First-principles data

- Sn$_{3}$Ge$_{2}$SiN$_{8}$ (space group Pm): PET-OMat-S+D3(BJ) (machine-learned potential) heat of formation -0.1 eV per atom
- SnSiGe2 (space group R3m), (11-20) surface, 4.1 Å film, hydrogen-capped: DFT-PBEsol electron affinity 3.1 eV